Calculated properties

[one-shot HSE06 on r2SCAN+rVV10 orbitals and geometries] a free-standing (001) film of 6 cation layers cut from polar orthorhombic (Pca21) Hf0.5Zr0.5O2, polar axis c, Hf and Zr in alternate planes, with 2 HCl taken up on each face per 26 Å² cell, faces named by its polarization as cut (remark: not checked against measurements; the film left that phase as it relaxed, and what it became depends on the search; rough, as the bare film leaves this phase): ΔE per adsorbed HCl with respect to the clean film (negative when adsorption is favored) = -1.225 eV
[HSE06-D3(BJ)//r2SCAN+rVV10] clean GaN(0001)-2×2 with Ga adatoms, reaction GeH4(g) → GeH3* + H* (dissociative adsorption; GeH3 goes to the Ga rest atom and H to the Ga adatom) at an adatom and the nearest rest atom (bare Ga and bare Ga), 1.05 nm² cell (remark: r2SCAN+rVV10 missed its lab check on barriers): activation barrier relative to the adsorbed state = 0.58 eV, transition-state energy relative to the separated reactants = -0.09 eV, reverse activation energy = 1.80 eV, effective energy barrier (largest climb from any state to any later state on the path) = 0.58 eV
[ωB97M-V//ωB97X-D3(BJ)] gas-phase release of a singly charged hydrogen cation from AlH(PH3)⁺ to form Al(PH3) (remark: not checked against measurements): fragmentation energy at 0 K = 9.49 eV
[transition-state theory on ωB97M-V//r2SCAN+rVV10 with a CCSD(T) cluster correction] H-covered Si(001)-2×1, with one C atom just under the site, reaction BH3(g) + H* → BH2* + H2(g) (exchange with a surface group; the two bonds swap partners) at a surface Si atom, 2.36 nm² cell (remark: not checked against measurements; a barrierless path may exist; a higher saddle may lie on the way; the saddle covers only a later part of the step; the saddle may be that of another motion): base-10 logarithm of the per-site rate (s⁻¹, per free site) of barrier crossing from the gas at 1 Torr and 400 °C = 4.7, base-10 logarithm of the per-site rate (s⁻¹, per free site) of barrier crossing from the gas at 1 Torr and 600 °C = 4.9
[RPBE on r2SCAN geometries] RuAl [Pm-3m], Zn_Al (remark: not checked against measurements): dissolution energy of Zn with elemental bulk Zn and Al as reference states = 1.66 eV
[DD-r2SCAN] wurtzite ZnO [P63mc], As on O's site, in its lowest form at each charge (remark: not checked against measurements): lowest principal elastic dipole moment at charge 0 (positive sign: defect expands the lattice) = 13.2 eV, middle principal value of the elastic dipole tensor Pij at q = 0 (positive = expands the crystal) = 16.8 eV, largest principal value of the elastic dipole tensor in charge state 0 (positive for lattice expansion) = 17.6 eV
[PBE0-D3(BJ)] the gas-phase reaction TeCl2 + H2O → TeCl(OH) + HCl (remark: not checked against measurements): reaction enthalpy ΔHr at T = 298 K = 49.5 kJ mol⁻¹, ΔS_rxn at 298 K and 1 bar = 2 J/(mol K)
[r2SCAN+rVV10] one adsorbed Cu atom on a (110)-oriented Mo substrate compressed by 1.5% along both in-plane directions (remark: this method missed its lab check on metal adatoms): Ead, free-atom reference (negative for exothermic adsorption) = -3.750 eV
[transition-state theory on optB88-vdW//r2SCAN+rVV10] bare Si(100), with buckled dimers (p(2×2)), AsH3 adsorbed, 1.18 nm² cell, gas at 10 Pa (remark: not checked against measurements): log10 of the equilibrium site occupancy (fraction of sites) by the intact molecule at 250 °C, neglecting reactions = -3.8
[DFT (PBEsol)] Rh [Fm-3m], (501) surface, unreconstructed, vicinal to (100) (remark: not checked against measurements): E_surf = 3.00 J m-2
[scalar-relativistic Hartree-Fock] two-atom system of uncharged Cr and Te in free space, lowest-energy state found, zero impact parameter, as a function of c.m. collision energy (remark: not checked against measurements): minimum interatomic separation R_min in a collision at 1000 eV = 0.616 Å, minimum interatomic separation R_min in a collision at 3000 eV = 0.4362 Å
[ωB97M-V//ωB97X-D3(BJ)] the gas-phase dissociative electron attachment e⁻ + PtF3 → PtF2 + F⁻ (remark: not checked against measurements): reaction threshold energy from thermochemistry at 0 K = -1.05 eV
[DLPNO-CCSD(T)/CBS//B3LYP-D4 plus ωB97M-V/SMD solvation] reaction H3PO4 + SiF2(OH)2 → H2O + SiF2(OH)(OP(O)(OH)2) in water, purely implicit solvation in pure water, undissociated molecules at 1 M (remark: checked against only a few measurements): change in Gibbs energy on reaction at 25 °C = 19.3 kJ mol⁻¹
[transition-state theory on HSE06-D3(BJ)//r2SCAN+rVV10] methyl-functionalized amorphous SiO2 (model of SiOCH) with 2.8 Si-CH3/nm² and 1.4 OH/nm², reaction O-H* + Mo(NMe2)4 → O-Mo(NMe2)3* + HNMe2 (Mo(NMe2)4 = tetrakis(dimethylamido)molybdenum), 1.45 nm² supercell, gas pressure 10 Pa (remark: r2SCAN+rVV10 missed its lab check on sticking probabilities; one patch of a glass that a learned potential made; the slab may have a lower form): activation energy for reaction out of the adsorbed state from the Arrhenius equation at 250 °C = 0.09 eV, log10 of the forward rate constant from the adsorbed state (s⁻¹) at 250 °C = 11.2, base-10 logarithm of the reactive sticking coefficient, 250 °C = 0.0
[ωB97M-V/SMD//B3LYP-D4 with 12 explicit outer waters] reaction [Ge(OH)4] + H4SiO4 ⇌ [Ge(H3SiO4)(OH)3] + H2O in aqueous solution, ligand, in any protonation state: silicate (remark: not checked against measurements, and ωB97M-V/SMD's mean absolute error on binding constants is 1.8 log units): decadic logarithm of Keq at 25 °C = 1.6, standard free energy of reaction (ΔG°_r, 25 °C) = -9.4 kJ mol⁻¹
[PBE0-D3(BJ)/SMD//B3LYP-D4 with no outer waters and a literature proton hydration energy] [WO2F2(OH)(H2O)]⁻ = [WO2F2(OH)2]²⁻ + H⁺ (aqueous) (remark: the same calculation in ωB97M-V/SMD missed its lab check; the method's mean absolute error on like measurements is 4.1 log units): −log₁₀ Ka (T = 25 °C) = 11.4
[ωB97X-D3(BJ)] gaseous Hf(OEt)3, name: triethoxohafnium: Hirshfeld charge q(Hf) = 0.64 e, Hirshfeld charge on each ethoxo ligand = -0.21 e, Hirshfeld spin population on the Hf atom = 0.94, Hirshfeld spin population on each ethoxo ligand = 0.02
[DFT (LDA)] polar orthorhombic (Pca21) Hf0.5Zr0.5O2 with Lu on 18.8% of the cation sites and compensating vacancies on 4.69% of the O sites, fully relaxed Hf13Zr13Lu6O61 supercell, one special quasi-random structure (remark: not checked against measurements; the polar phase is strongly distorted): K_VRH = 222 GPa, Hill-averaged shear modulus = 89 GPa
[r2SCAN + Boltzmann transport with a constant relaxation time] mitrofanovite Pt3Te4, at the r2SCAN equilibrium geometry (remark: this method missed its lab check on Hall coefficients for a constant mean free path; without dispersion, so weakly bound layers or chains may lie too far apart; so anisotropic that a polycrystal's value can lie far from the mean): ordinary low-field Hall coefficient RH for B ∥ a at 295 K (negative for electrons) = 4.00 ×10⁻¹⁰ m³/C, ordinary part of the weak-field Hall coefficient at 295 K for H//c (RH < 0 if electron-like) = 5.11 ×10⁻¹⁰ m³/C, 295 K ordinary Hall coeff. (low field, avg. over directions, − for electrons, + for holes) = 4.37 ×10⁻¹⁰ m³/C
[hybrid DFT (HSE06)] Ga dangling bond (backed by two As and one O) with added OH near the interface of Al2O3 on cation-terminated In0.5Ga0.5As(001), 0.4 Å into In0.5Ga0.5As from interface 1 (cation-terminated top (001) face of In0.5Ga0.5As, in contact with Al2O3) (remark: one site in one model; the site was built around H, so may be tight; a lower structure may be missing; not checked against measurements): passivation reaction energy (negative if exothermic) exchanging atoms with O2 molecules and H2 molecules (Fermi level at mid-gap of In0.5Ga0.5As) = -3.09 eV, passivation reaction energy (negative if exothermic) from H2O, releasing 1/2 H2 (Fermi level at mid-gap of In0.5Ga0.5As) = -0.48 eV
[r2SCAN on HSE06 geometries] monoclinic Ga2O3, O_i-O_i, charge +1, spin 1/2, about C1 symmetry, nucleus: O with 1 O at 1.31 Å and 1 Ga at 2.02 Å, part of the defect and with the most spin (remark: this charge is never the stable one): ¹⁷O nuclear quadrupole coupling e²Qq/h = 14.5 MHz, Voronoi atomic spin population ρ = 0.486 electrons
[B2GP-PLYP-D3(BJ)//ωB97X-D3(BJ)] the gas-phase dissociative electron attachment e⁻ + ZnMe(SiMe3) → Zn(SiMe3) + CH3⁻ (remark: not checked against measurements): reaction threshold energy from thermochemistry at 0 K = 2.93 eV
[RPBE] H migration in bulk fcc Ag (remark: the same calculation in r2SCAN missed its lab check): overall diffusion activation energy (migration plus any defect formation) = 0.14 eV
[DFT (r2SCAN)] underdense amorphous InGaZnO4 of density 5.53 g/cm³, Zn atom (bonded to 5 O; 3.06 Å from the defect) at interstitial H (charge -1; as a hydroxyl; nearest metals Zn at 2.3 Å, Zn at 2.4 Å, Ga at 3.0 Å, In at 3.0 Å and Zn at 3.0 Å) (remark: not checked against measurements; a learned potential made the glass; metals trap two of the electrons, and in HSE06 such forms are almost never as stable as charge +1; includes a lasting rearrangement of the glass; without the cell's charged background, about 0.2 eV higher per unit of positive charge; with the core hole its sign may differ): ΔEB(Zn 1s, initial state) with respect to the pristine-film Zn average = -0.32 eV, initial-state Zn 1s core-level shift (CLS) from the same atom's binding energy in the pristine structure = -0.02 eV